First-principles data

Fe₃Ir₈ (space group C2/m); PBEsol (remark: without LO-TO splitting); maximum zone-center phonon frequency (no LO-TO splitting) 227 cm-1
SnSi₅C₃Ge₃ (space group P3m1); PET-MAD-S 1.6 (machine-learned potential) (remark: without LO-TO splitting); maximum zone-center phonon frequency (no LO-TO splitting) 824 cm-1
MnIrCoSn (space group F-43m); HSE06 (remark: without LO-TO splitting); maximum zone-center phonon frequency (no LO-TO splitting) 220 cm-1
KTaO₂ (space group R3m); PBEsol (remark: without LO-TO splitting); maximum zone-center phonon frequency (no LO-TO splitting) 619 cm-1
Ba₄BiTe₂I (space group I4/mmm); PET-MAD-S 1.6 (machine-learned potential) (remark: without LO-TO splitting); maximum zone-center phonon frequency (no LO-TO splitting) 104 cm-1
TaRu₄Al₃ (space group P4/mmm); HISS (remark: without LO-TO splitting); maximum zone-center phonon frequency (no LO-TO splitting) 371 cm-1
Cu₃InSnBi (space group R3); PET-OMAD-S (machine-learned potential) (remark: without LO-TO splitting); maximum zone-center phonon frequency (no LO-TO splitting) 212 cm-1
Ga2Se2S (space group R3m); rev-vdW-DF2 (remark: without LO-TO splitting); maximum zone-center phonon frequency (no LO-TO splitting) 308 cm-1
Mg₄RuZn₃ (space group P4/mmm); PET-OMat-S (machine-learned potential) (remark: without LO-TO splitting); maximum zone-center phonon frequency (no LO-TO splitting) 339 cm-1
Pd₇Al (space group P-1); PET-MAD-S 1.6 (machine-learned potential) (remark: without LO-TO splitting); maximum zone-center phonon frequency (no LO-TO splitting) 236 cm-1
Ge₂SeTe (space group Cm); SevenNet-0 (machine-learned potential) (remark: without LO-TO splitting); maximum zone-center phonon frequency (no LO-TO splitting) 177 cm-1
CeRuSbO (space group P4/nmm); PBEsol (remark: without LO-TO splitting); maximum zone-center phonon frequency (no LO-TO splitting) 343 cm-1
Al₄SbAs₃ (space group Amm2); PBEsol (remark: without LO-TO splitting); maximum zone-center phonon frequency (no LO-TO splitting) 371 cm-1
SiSn (space group P63mc), +2% biaxial strain in the (0001) plane; WC (remark: without LO-TO splitting); maximum zone-center phonon frequency (no LO-TO splitting) 336 cm-1
PbCd2SnTe4 (space group Pmmm); SevenNet-l3i5 (machine-learned potential) (remark: without LO-TO splitting); maximum zone-center phonon frequency (no LO-TO splitting) 112 cm-1
La₄AlSbSe₂ (space group P2/m); SevenNet-l3i5 (machine-learned potential) (remark: without LO-TO splitting); maximum zone-center phonon frequency (no LO-TO splitting) 196 cm-1
YAuTe2 (space group R-3m); PBEsol (remark: without LO-TO splitting); maximum zone-center phonon frequency (no LO-TO splitting) 144 cm-1
Fe₃GaN (space group Cmcm); r2SCAN (remark: doubtful; without LO-TO splitting); maximum zone-center phonon frequency (no LO-TO splitting) 568 cm-1
Cr₂FePtNi₂ (space group P4mm); MACE-MPA-0 (machine-learned potential) (remark: without LO-TO splitting); maximum zone-center phonon frequency (no LO-TO splitting) 260 cm-1
LuAlSi₂ (space group P-3m1); r2SCAN (remark: without LO-TO splitting); maximum zone-center phonon frequency (no LO-TO splitting) 412 cm-1
CoPd3Au2Sn8 (space group Pm); PET-OMat-S (machine-learned potential) (remark: without LO-TO splitting); maximum zone-center phonon frequency (no LO-TO splitting) 192 cm-1
PbSn2CdS4 (space group P2/m); PET-OMAD-S (machine-learned potential) (remark: without LO-TO splitting); maximum zone-center phonon frequency (no LO-TO splitting) 232 cm-1
Zn₄SSe₂Te (space group R3m); Stillinger-Weber (force field) (remark: without LO-TO splitting); maximum zone-center phonon frequency (no LO-TO splitting) 424 cm-1
Cs₃NaPd₂H₄ (space group Amm2); PET-MAD-S 1.6+D3(BJ) (machine-learned potential) (remark: without LO-TO splitting); maximum zone-center phonon frequency (no LO-TO splitting) 1681 cm-1